With DFT (PBEsol), we obtain for a 6-atom Pt cluster on the β-Si$_{3}$N$_{4}$(10$\bar{1}$0) surface terminated by 4.5 NH$_{2}$ and 4.5 NH per nm² (lowest-energy isomer identified, without surface reaction) (remark: the same calculation in r2SCAN+rVV10 missed its lab check; an atom lies within the surface; may include a change of the surface itself; a lower flat form between the capping groups may have been missed; rests on an intact structure that is metastable against reacting with the surface; the flat form isn't level) an adatom detachment energy (one atom, final state an isolated adatom) of 1.91 eV. With RPBE//rev-vdW-DF2, we obtain for the reaction SiIOC(CH3)(CHC(CH3)(O))* → SiOC(CH3)(CHC(CH3)(O))* + I* on Sc/Si-terminated ScSi(010) (axes c < a < b) (remark: not checked against measurements) a reaction energy with each species adsorbed separately of -1.06 eV. Calculations on F-precovered Rh(111) (9.9 F per nm²) with adsorbed CH$_{3}$CHI (supercell area of 1.01 nm²) with RPBE//rev-vdW-DF2 (remark: the same calculation in rev-vdW-DF2 missed its lab check on clean surfaces; an adsorbed state may be short-lived) yield a formation energy relative to CH$_{4}$(g), HI(g) and H$_{2}$(g) of 1.94 eV. With harmonic transition-state theory on r2SCAN+rVV10//rev-vdW-DF2, we obtain for the reaction Ru(EtCp)* + O* → Ru(cyclo[C(CHCH3)CHCHCHCH])* + OH* on Ru(10-11) (remark: the same calculation in rev-vdW-DF2 missed its lab check on barriers; an adsorbate's ring lies on the surface, and has nearly left its metal; the barrier may be too low, as DFT didn't follow the whole path) a log10(k$_{rev}$/s⁻¹) at 300 °C, per site at unit coverages of 0.4.